Simulation summary

Brittle cleavage along a (100) sheet of Zn solutes occupying Cu lattice sites in Cu in Fm3̄m (Zn coverage 3.92 atoms nm⁻² or 1 per 4 primitive 1×1 cells, no net cell charge, cleavage through a 1.79 Å interlayer gap) was studied in r2SCAN+rVV10 on r2SCAN geometries (remark: not checked against measurements), where its Griffith work of fracture after relaxation (both fracture surfaces together) equals 3.88 J m⁻².
Cleavage on the (100) plane of SrO in Fm-3m (cut between atomic planes 2.58 Å apart, with Sr and O outermost on both sides) was studied in HSE06 on r2SCAN geometries (remark: not checked against measurements), where its relaxed cleavage energy (sum over both faces, 1×1 cell) equals 1.096 J m⁻².